DFT results

Calculations on SnS-structured monolayer SnSiSSe with Si and S uppermost and Sn and Se lowermost (energy-minimized from a polar starting model) with DFT-PBEsol (remark: not checked against measurements; another form is lower than the polar one) yield a lattice constant along the armchair direction of 4.659 Å, an a$_{zigzag}$ of 3.675 Å, a geometric thickness (between the outermost planes of atomic centers) of 2.71 Å, an off-centre shift of the cations in the armchair direction of 0.587 Å and a V(top vacuum) − V(bottom vacuum) of -0.960 V.